DFT results

[PBEsol] gamma-nickel(II) orthosilicate, temperature: 300 (remark: without scattering by spins): lattice thermal conductivity along the most conductive direction at room temperature from the Boltzmann transport equation with PBEsol = 22.00 W/mK, average κL at room temperature without isotope scattering (PBEsol, phonon BTE) = 22.47 W/mK, lattice thermal conductivity along the a axis at room temperature from the Boltzmann transport equation with the PBEsol functional = 22.00 W/mK, lattice thermal conductivity along the b axis at room temperature from the Boltzmann transport equation with PBEsol = 22.00 W/mK, c-axis lattice thermal conductivity at room temperature (BTE, PBEsol) = 22.00 W/mK
[r2SCAN's bands fitted to HSE06's (with spin-orbit coupling)] monoclinic Cu2SiS3 (No. 9): band gap used in the calculation (HSE06 with spin-orbit coupling) = 2.47 eV
[r2SCAN] Sr3Ga2O6(11-20) slab (No. 148): surface formation energy = 1.03 J/m2
[r2SCAN+rVV10] Hg4TeSe3 (No. 215): magnetic moment = 0.00 μB/atom
[Boltzmann equation in the hybrid HSE06] La2PbO (No. 129) (remark: without scattering by electrons; metallic, and in good metals electrons carry most of the heat; the lattice part leaves out scattering by electrons, so may be too high): κph anisotropy ratio (max/min, 300 K, HSE06-BTE) = 2.57, lattice thermal conductivity along the least conductive direction at room temperature (BTE, HSE06) = 2.75 W/mK, average lattice thermal conductivity at room temperature (HSE06) = 5.64 W/mK
[r2SCAN+rVV10] LiSrSb2 (No. 129): mean atomic volume = 28.5 Å³/atom
[an independent-particle absorption spectrum (r2SCAN, shifted to HSE06's gap)] B-tantalum(V) oxide (No. 15): calculated optical absorption edge minus bandgap = 0.27 eV, birefringence value (Δn) at λ = 589 nm = 0.152, real part of the complex refractive index at 589 nm = 2.24 [expt.: Ta2O5 (phase not stated): refractive index 2.27 (at 488 nm)]
[r2SCAN+rVV10] Li2PdIn(110) slab (No. 216): surface formation energy = 1.05 J/m2
[r2SCAN+U with independent particles and r2SCAN+U's gap, at long wavelengths] Fe7Ti3O15 (No. 9): IPA birefringence Δn(0) in the static limit = 0.161, long-wavelength refractive index (IPA) = 2.54
[r2SCAN+rVV10] Mg3SeS2 (No. 164): G = 55 GPa, Young's modulus E = 132 GPa
[r2SCAN+U] GaV2O6 (No. 8): energy relative to competing phases = 74 meV atom⁻¹
[a calculation of the electrons' pair interaction (RPA screening on LDA's bands)] Rh3Te8 (R-3): Coulomb parameter μ = 0.23
[r2SCAN+rVV10 with independent particles and HSE06's gap, at long wavelengths] MgHgTe2 (No. 122): IPA birefringence Δn(0) in the static limit = 0.010, long-wavelength refractive index (IPA) = 2.73
[r2SCAN] ZnAlON (No. 29): incompressibility = 177 GPa
[r2SCAN] Sr2Ca2As2O (I4/mmm): mean atomic volume = 24.6 Å³/atom
[r2SCAN] rock-salt scandium monophosphide(100) slab: surface formation energy = 0.84 J/m2